{"formula": "oxygen-vacancy–hydrogen complex near the interface of an amorphous Al₂O₃ film on amorphous InGaZnO₄", "case": "z = 0.2 Å into amorphous InGaZnO₄, with z = 0 at interface 1", "xc": "r2SCAN", "remark": "one site in one model; one charge is only metastable; the passivant doesn't stay bonded at the defect; its depth differs with its charge; the same calculation in HSE06 missed its lab check", "trap energy ET − EV for the +3/+2 transition, with respect to the a-InGaZnO₄ valence band [eV]": 2.91}
{"formula": "C_O close to the interface of the a-SiO₂/a-InGaZnO₄ heterostructure, model no. 2", "case": "z = 6.6 Å into amorphous InGaZnO₄, with z = 0 at interface 1", "xc": "HISS", "remark": "one site in one model; the glass itself may hold the carrier; includes a wider rearrangement of the stack; an unsure charge correction; the same calculation in HSE06 missed its lab check", "trap energy ET − EV for the +4/-2 transition, with respect to the a-InGaZnO₄ valence band [eV]": 3.20}